Calculated properties

[r2SCAN] MoSi2-type PdTi₂, +1.5% biaxial strain in the (110) plane: ε_⊥ (normal to the (110) plane) = -1.397 %
[r2SCAN] CoGa₂ intermetallic [P4/mmm], +1% biaxial strain in the (110) plane: ε_⊥ (normal to the (110) plane) = -0.967 %
[PBEsol] O₂TeY₂ [I4/mmm], +1.6% biaxial strain in the (110) plane: ε_⊥ (normal to the (110) plane) = -0.812 %
[r2SCAN] rutile SnO2 [P42/mnm], +1.2% biaxial strain in the (110) plane: ε_⊥ (normal to the (110) plane) = -0.454 %
[r2SCAN] Br₄CsGeRb [I4mm], +2% biaxial strain in the (110) plane: ε_⊥ (normal to the (110) plane) = -1.438 %
[r2SCAN] chalcopyrite-type GeP₂Zn, +0.5% biaxial strain in the (110) plane: ε_⊥ (normal to the (110) plane) = -0.253 %
[r2SCAN] BaFGeSc [P4/nmm], -1% biaxial strain in the (110) plane: ε_⊥ (normal to the (110) plane) = 0.634 %
[r2SCAN] indium aluminum phosphide (InAlP₂) [P4̄m2], +1.5% biaxial strain in the (110) plane: ε_⊥ (normal to the (110) plane) = -1.566 %
[r2SCAN] Y2PdAg [P4/mmm], -2% biaxial strain in the (110) plane: ε_⊥ (normal to the (110) plane) = 2.077 %
[r2SCAN] AlB₂N₃ [I4̄m2], +0.75% biaxial strain in the (110) plane: ε_⊥ (normal to the (110) plane) = -0.550 %
[r2SCAN] ZrNbSn [I4/mmm], +3% biaxial strain in the (110) plane: ε_⊥ (normal to the (110) plane) = -1.099 %
[PBEsol] SrPb₂Bi intermetallic [P4/mmm], -0.8% biaxial strain in the (110) plane: ε_⊥ (normal to the (110) plane) = 0.681 %
[r2SCAN] D022 NbPd₃, -1% biaxial strain in the (110) plane: ε_⊥ (normal to the (110) plane) = 0.851 %
[r2SCAN] Al₂AsInP₂ [I4̄m2], -1.5% biaxial strain in the (110) plane: ε_⊥ (normal to the (110) plane) = 1.479 %
[HSE06] KAgC2 [P4/mmm], -2.25% biaxial strain in the (110) plane: ε_⊥ (normal to the (110) plane) = 0.643 %
[r2SCAN] cobalt zirconium germanide (Co₂ZrGe₂) [I4/mmm], -0.8% biaxial strain in the (110) plane: ε_⊥ (normal to the (110) plane) = 0.566 %